DFT results

a-InGaZnO4, Ga atom (with a share of the trapped electrons; neighbours O at 1.84, 1.97 and 2.02 Å; nearest metal Zn at 2.58 Å; 1.48 Å from the defect) at an O vacancy holding one H (charge -1; as H on metal; the missing O was bonded to 1 In and 2 Ga; nearest metals Ga at 1.5 Å, Zn at 1.6 Å, Zn at 2.3 Å, Ga at 2.5 Å and Ga at 3.0 Å)
functional: HSE06 ΔSCF on r2SCAN geometries
remark: not checked against measurements; a learned potential made the glass; metals trap two of the electrons, and in HSE06 such forms are almost never as stable as charge +1; without the cell's charged background, about 0.2 eV higher per unit of positive charge
Ga 2p chemical shift in binding energy, referenced to the average of all Ga sites in the defect-free film: -0.55 eV